Computed values

BiCa4HSn (space group Cmcm, No. 63) by r2SCAN+rVV10 → energy of formation -0.87 eV/atom
C9H13FN6O3 (space group P-1) by r2SCAN+rVV10 → bulk over shear modulus 2.32, longitudinal sound speed 4.19 km/s, transverse sound speed 2.19 km/s, mean sound speed 2.45 km/s, Debye temperature 356 K, minimum lattice thermal conductivity 1.1 W/(m K)
InLaO6Te (space group P312, No. 149) by r2SCAN → bulk modulus 134 GPa
libethenite-type HO5PZn2 by r2SCAN → nearest neighbours (H–O) 0.97 Å, nearest neighbours (P–O) 1.54 Å, nearest neighbours (Zn–O) 1.99 Å